DFT results

Calculations on Zn on Si's site in 4H-SiC in P63mc (4H polytype, hexagonal (h) Si site, neutral, 2 unpaired electrons) with HSE06 (partly with r2SCAN force constants) + T-matrix (remark: not checked against measurements; leaves out scattering by the defect's spin or reorientation; rough, as its electronic state depends on the k-points) yield a resonant phonon-scattering frequency of 4.6 THz.